r2SCAN+rVV10 run on triclinic C7H12N2O2 (space group P-1, triclinic) finished: single-crystal elastic constant C24 = -2.0 GPa, single-crystal elastic constant C25 = -1.4 GPa, single-crystal elastic constant C26 = 0.1 GPa, single-crystal elastic constant C34 = 3.8 GPa, single-crystal elastic constant C35 = -8.6 GPa, single-crystal elastic constant C36 = -3.5 GPa
r2SCAN run on Ca2RuGaN (space group P4/mmm) finished: avg. Bader vol. (Ca) = 13.1 Å^3, avg. Bader vol. (Ru) = 24.3 Å^3, avg. Bader vol. (Ga) = 30.1 Å^3, avg. Bader vol. (N) = 12.4 Å^3
r2SCAN run on Nb6WSn (space group Pm-3) finished: Nb 4d partial density of states at the Fermi level per eV per Nb atom = 0.59, W 5d partial density of states at the Fermi level per eV per W atom = 0.59, Sn 5s partial density of states at the Fermi level per eV per Sn atom = 0.015, Sn 5p partial density of states at the Fermi level per eV per Sn atom = 0.066
r2SCAN+rVV10 run on Y2PdTe (space group Cmcm) finished: D(EF) = 0.71 per eV per atom
r2SCAN run on HfPdZn2 (space group F-43m) finished: interband contribution to ε2 at 0.5 eV = 1.4, interband contribution to ε2 at 0.75 eV = 33, interband contribution to ε2 at 1 eV = 43, interband contribution to ε2 at 1.25 eV = 35, interband contribution to ε2 at 1.5 eV = 30, interband contribution to ε2 at 2 eV = 12
r2SCAN run on orthorhombic Al4IrFeY2 (space group Amm2, orthorhombic) finished: single-crystal elastic constant C11 = 144 GPa, single-crystal elastic constant C12 = 96.0 GPa, single-crystal elastic constant C13 = 50.2 GPa, single-crystal elastic constant C22 = 174 GPa, single-crystal elastic constant C23 = 61.7 GPa, single-crystal elastic constant C33 = 134 GPa
r2SCAN+rVV10 run on BaZnBiF (space group P4/nmm) finished: ΔHf = -1.92 eV per atom
r2SCAN run on monoclinic Rh4Ce4Si3 (space group C2/c, monoclinic) finished: 5d orbital population per Ce atom (occupied states) = 2.2, occupied Ce 5d band center relative to the Fermi level = -2.62 eV, 4f orbital population per Ce atom (occupied states) = 1.1, occupied Ce 4f band center relative to the Fermi level = -0.53 eV, 4d orbital population per Rh atom (occupied states) = 8.3, occupied Rh 4d band center relative to the Fermi level = -2.91 eV
r2SCAN run on rhombohedral Al2GaPd4Mg (space group R-3m, rhombohedral) finished: 4d orbital population per Pd atom (occupied states) = 9.4, occupied Pd 4d band center relative to the Fermi level = -3.83 eV, 4s orbital population per Ga atom (occupied states) = 1.0, occupied Ga 4s band center relative to the Fermi level = -7.88 eV, 4p orbital population per Ga atom (occupied states) = 2.3, occupied Ga 4p band center relative to the Fermi level = -4.29 eV
r2SCAN run on Cu7PS6 (space group P213) finished: 3d orbital population per Cu atom (occupied states) = 9.8, Cu 3d-band center vs. VBM (occupied states) = -1.94 eV, 3p orbital population per P atom (occupied states) = 2.9, 3p orbital population per S atom (occupied states) = 4.7, S 3p-band center vs. VBM (occupied states) = -4.46 eV
r2SCAN run on BaAu9Bi2 (space group R-3m) finished: 5p orbital population per Ba atom (occupied states) = 6.0, occupied Ba 5p band center relative to the Fermi level = -13.70 eV, 5d orbital population per Au atom (occupied states) = 9.8, occupied Au 5d band center relative to the Fermi level = -4.38 eV, 6s orbital population per Bi atom (occupied states) = 2.0, occupied Bi 6s band center relative to the Fermi level = -10.85 eV
r2SCAN+rVV10 run on triclinic C24H24FeN6O2S2 (space group P-1, triclinic) finished: theoretical Eg = 0.77 eV